compound & system & functional & remark & FS segregation energy with the solute in its most stable site on either fracture surface, substitutional site in bulk W as zero (negative = bound) [eV] \\
\hline
bcc W Σ5 (310)[001] symmetrical tilt grain boundary with Mo impurity & Γ = 1/0.79 atoms/nm² & DFT-r2SCAN & not checked against measurements & -0.44 \\